Computed values

Formula & Space group & Functional & Result \\
\hline
FeRhIr4 & Pmmm, orthorhombic & r²SCAN & density of states at the Fermi level with spin-orbit coupling 0.94 per eV per atom; binding energy per atom relative to free atoms (SOC included) 5.96 eV per atom \\
Na2AgPaTe4 & P2/m, monoclinic & r²SCAN+rVV10 & electron band mass 11.00 m0 \\
BiAuS2 & P1 & r²SCAN+rVV10 & VBM-referenced center of mass of the occupied S 3p partial DOS -2.69 eV \\
PaHIBr & R3m, rhombohedral & r²SCAN+rVV10 & average Bader charge of Pa 1.87 e; average Bader charge of H -0.62 e; average Bader charge of I -0.57 e; average Bader charge of Br -0.67 e \\